Simulation summary

[HSE06-D3(BJ)//r2SCAN+rVV10] hydroxylated monoclinic ZrO₂ (-111) surface with terminal OH, bridging OH and H₂O at 2.3, 2.3 and 2.3 nm⁻², etch step HCl(g) → Cl (on 1 Zr) + H (on 1 O) (HCl splitting its H-Cl bond, starting over Zr and O), A_cell = 1.33 nm²: computed initial thin-slab band gap including surface states = 5.58 eV, vacuum-referenced highest occupied eigenvalue of the slab prior to the step = -7.37 eV, slab LUMO energy vs. vacuum before the reaction step = -1.79 eV, computed electronic gap of the thin slab model with surface-bound products, counting surface states = 5.51 eV
[DFT-HSE06] near-interface H interstitial in GeO₂/Ge(110), on the a-GeO₂ side, 5.6 Å from interface 2, bonds to O: 1 at charge +1, 1 at charge -1 (remark: one site in one model; its rebonding leaves an atom further out short of a bond; the H stays a proton, with its electrons on the stack's own atoms): net spin polarization N↑ − N↓ in charge state 0 = 1 Bohr magnetons, H–O bond length, the shortest bond of the H atom, in charge state 0 = 0.970 Å, net atomic charge on the H atom from IAO population analysis, charge state 0 = 0.39 e, Hirshfeld spin on the main spin-bearing atom, Ge, q = 0 = 0.46 Bohr magnetons
[B3LYP-D4/C-PCM] the first transition state in the aqueous cleavage of the Sc-O bond of ScCl2(H2O)-OSc(OH)2(H2O) (a cluster model of Sc2O3) by H3PO4, 3 further explicit waters, etchant at 1 mol/L, a path on which the metal first binds the new group; at this point: Sc-O forms: scandium–oxygen separation along the bond to the leaving group = 2.021 Å, imaginary frequency magnitude = 80 cm-1, incipient Sc–O bond length = 3.041 Å, angle between the incoming and leaving groups at the reaction center = 82 °
[r2SCAN on HSE06 geometries] β-Si₃N₄, (Ti_Si–Si_N) defect complex, charge +3, spin 1, on the N site with 3 Si at a mean 1.74 Å, about Cs symmetry, nucleus: Ti with 6 N at 2.47 to 2.61 Å and 3 Si at 2.71 to 2.80 Å, part of the defect and with the most spin (remark: transition-metal guests' couplings missed their lab check; much of the isotropic part may be the PAW potential's error; the orbital term is left out, and may be large; in a test radical the isotropic part was over 25% off the all-electron value): A_iso(⁴⁷Ti) = -2.98 MHz
[transition-state theory with Eckart tunneling on PBE0-D3(BJ)//ωB97X-D3(BJ)] gas-phase oxidative addition Ru(Me-amd)2(CO) + N2H4 → Ru(Me-amd)2(NH2)2(CO), Me-amd: N,N'-dimethylacetamidinate (remark: the same calculation in ωB97M-V missed its lab check on rates; spin-contaminated; may be far slower at low pressure): decadic logarithm of the reaction rate constant in cm³ per molecule per second at 100 °C in the high-pressure limit = -35.8, decadic logarithm of the reaction rate constant in cm³ per molecule per second at 200 °C in the high-pressure limit = -31.5, decadic logarithm of the reaction rate constant in cm³ per molecule per second at 300 °C in the high-pressure limit = -28.5, decadic logarithm of the reaction rate constant in cm³ per molecule per second at 400 °C in the high-pressure limit = -26.3
[DFT-r2SCAN] HfO2 (Pca21), W on Hf's site, net spin 3 μB at charge -1 and 2 μB at charge -2 (remark: one charge is never the lowest (negative U); such barriers missed their lab check, and real ones can be far lower): classical h⁺ capture barrier (CCD curve crossing, q_initial = -2) = 2.44 eV
[DFT-r2SCAN] GaN, (B_Ga–As_N) defect complex, charge +1, Cs symmetry, local vibrational mode: the 3rd highest of 7, mostly of atoms other than the defect's B, in a phonon gap (remark: its lab check passed, but had no case like this): change in harmonic vibrational frequency upon ¹⁵N labeling of one ¹⁴N located 1.57 Å from the B of the defect = -9.9 cm-1
[PBEsol ΔSCF on r2SCAN+rVV10 geometries] CH₃-terminated α-cristobalite SiO₂(101) (4.9 Si-CH₃/nm²), O atom (in O4Ru; bonded to Ru; one of 2 alike) of reacted RuO4 (turned into CH3O4Ru (with CH3 from the slab, on Si)), at a coverage of 0.61/nm² (remark: not checked against measurements; other products may be lower; less sure, as electrons probably drifted into a level that the hole pulls down): O 1s binding energy shift relative to O bonded to Ru in gas-phase RuO₄ = -2.48 eV
[RPBE on r2SCAN geometries] TaSi₂ (P6₂22), vacancy-mediated migration of Pd, occupying the Ta lattice site, associated with a missing Ta atom (remark: not checked against measurements; an upper bound; activation energies built on it missed their lab check): barrier to long-range 3D migration = 5.09 eV, energy of the highest solute–vacancy exchange transition state above the lowest-energy solute–vacancy pair = 4.46 eV
[harmonic transition-state theory on optB88-vdW//rev-vdW-DF2] the reaction Rh(EtCp)(chd)* → Rh(EtCp)* + chd* on Rh(111) precovered with 1.3 (EtCp) per nm², 1.57 nm² cell, chd: 1,3-cyclohexadiene (remark: the same calculation in rev-vdW-DF2 missed its lab check on clean surfaces' barriers; a lower path may have been missed; only an estimate, as no saddle converged; may be too fast, as any rise to the separated fragments isn't counted): log10 of the rate constant of the forward reaction in s⁻¹ at 200 °C = -13.6, log10 of the rate constant of the forward reaction in s⁻¹ at 300 °C = -8.9, log10 of the rate constant of the forward reaction in s⁻¹ at 400 °C = -5.6, log10 γ (reaction probability per gas-phase collision with the surface, no blocking by the layer, 300 °C) = -14.8
[B3LYP-D4/C-PCM] NH₃-assisted Si(NHSiH₃)₂(NH₂)-NH₂ + H2O reaction (aqueous Si–N cleavage, silicon nitride cluster model), 3 additional explicit water molecules, 1 M etchant, associative mechanism (remark: this method missed its lab check; ωB97M-V's Si-N barriers are far below those from measured etch rates): free energy difference at 25 °C between the two points that fix the ωB97M-V barrier (upper minus lower) = 79.9 kJ/mol
[DFT-PBEsol] tetragonal (P42/nmc) Hf₀.₅Zr₀.₅O₂ co-doped with 6.25 at.% Y and 6.25 at.% Ta (cation basis), film constrained in plane to the (001) net of the polar phase, biaxially strained by -2%, own lowest-energy orientation, alloy modeled by one Hf₁₄Zr₁₄Y₂Ta₂O₆₄ SQS (remark: the same calculation in r2SCAN+rVV10 missed its lab check): energy difference from the polar Pca2_1 film, E − E_film(Pca2_1) = 24.8 meV per formula unit